Computed values

K0.5Ag0.5TaO3/La0.5Bi0.5Ga0.75Sc0.25O3 on AgNbO3(001)
functional: a dielectric-dependent hybrid with spin–orbit coupling
remark: this method failed a lab check: barrier for electrons
conduction-band edge of La0.5Bi0.5Ga0.75Sc0.25O3 above that of K0.5Ag0.5TaO3: 0.880 eV

AlGaN (Al fraction 0.0625)/InGaN (In fraction 0.25) on GaN(10−10)
functional: HSE06 with spin–orbit coupling
conduction-band edge of In0.25Ga0.75N above that of Al0.0625Ga0.9375N: -0.662 eV
calculated Eg(Al0.0625Ga0.9375N): 3.32 eV
calculated Eg(In0.25Ga0.75N): 2.43 eV